rev-vdW-DF2 gives surface decomposition of AlHF* to AlH* + F* on the Al termination of NiAl(100) a stretched Al-F bond length in the TS geometry (bond breaking) of 3.24 Å, an abs(ν_imag) at the TS, rigid slab of 94 1/cm and a zero-point energy contribution to the forward activation barrier of -0.03 eV.